formula  space group  method  result
Ba2GaAl3  Pmm2  r2SCAN  Al 3p PDOS per atom integrated over occupied states 2.6; E_F-referenced center of mass of the occupied Al 3p partial DOS -1.91 eV
Hf2TiAg  P4/mmm  r2SCAN  Hf–Ti nearest-neighbor distance 2.97 angstrom; Hf–Ag nearest-neighbor distance 3.01 angstrom
SrMnO2I  Cmcm  r2SCAN+U shifted to the HSE06 gap  refractive index at 589 nm for light polarized along a 2.02; refractive index along the b axis at 589 nm 1.93; refractive index for 589 nm light polarised parallel to the c-axis 2.09
Pd3RhSe8  R-3m  r2SCAN+rVV10  Pd 4d PDOS per atom integrated over occupied states 8.7; E_F-referenced center of mass of the occupied Pd 4d partial DOS -3.92 eV; Rh 4d PDOS per atom integrated over occupied states 7.9; E_F-referenced center of mass of the occupied Rh 4d partial DOS -2.56 eV; Se 4p PDOS per atom integrated over occupied states 4.3; E_F-referenced center of mass of the occupied Se 4p partial DOS -3.07 eV